| crystal | symmetry | case | functional | remark | calculated band-gap energy [eV] |
|---|---|---|---|---|---|
| AuAlF<sub>6</sub> | No. 148 | - | HSE06 hybrid DFT | doubtful: a missing or small moment may come from starting with too little spin, or none | 0.0 |
| Sr<sub>2</sub>Ag<sub>2</sub>NiO<sub>2</sub>Se<sub>2</sub> | No. 139 | - | PBEsol+DMFT | - | 1.1 |
| NaKSeS | No. 156 | - | HSE06 hybrid DFT | - | 1.6 |
| LiBC | P-6m2 | - | HSE03 | - | 0.0 |
| RuPt3 | P4/mmm | - | HSE06 hybrid DFT | - | 0.0 |
| CuAuV<sub>2</sub>O<sub>6</sub> | No. 146 | - | HSE06 hybrid DFT | - | 1.9 |
| Al3BN4 | P-43m | +1% biaxial strain in the (110) plane, other dimensions held | DFT-LDA | - | 3.2 |
| SnGe<sub>2</sub>SiO<sub>8</sub> | No. 81 | - | PBE0 | - | 6.0 |
| PbSc2S4 | R-3m | - | sX-LDA | - | 1.4 |
| Ba<sub>3</sub>SrTe<sub>2</sub>Br<sub>4</sub> | No. 6 | - | r²SCAN+D3(BJ) | - | 3.1 |
| InCl<sub>2</sub>Br | No. 12 | - | LAK | - | 4.0 |
| NbW<sub>2</sub>Si<sub>6</sub> | No. 21 | - | HSE06 hybrid DFT | - | 0.0 |
| Sr2RhAg | P4/mmm | - | HISS | - | 0.0 |
| TiAuSi<sub>2</sub> | No. 123 | on the lattice of TiAuAl2 | WC | - | 0.0 |
| TiGeSn₂S₄Se₄ | P1, No. 1 | - | HISS | - | 1.2 |
| Ca<sub>4</sub>Bi<sub>2</sub>O | No. 139 | +4.5% shear strain between [001] and [110] | PBE0 | - | 2.0 |